Calculated properties

a wurtzite AlN (0001) slab model (space group P63mc, 6 cation layers, no substrate) (2×2 cell, with 1 × (Cl⁻ added on the positive face and H⁺ added on the negative face) per 33 Å² cell, faces named by its polarization as cut) was studied in r2SCAN+rVV10 (remark: not checked against measurements; the film left that phase as it relaxed, and what it became depends on the search), where its half the slab's total excess 2D stress along the 6.20 Å lattice vector (tensile positive) equals -2.32 N/m, its excess in-plane normal force per unit width per face perpendicular to the 6.20 Å cell edge (positive in tension) equals -1.62 N/m and its excess shear stress abs(σ_12) per slab surface (axis 1 along the 6.20 Å lattice vector) equals 0.00 N/m.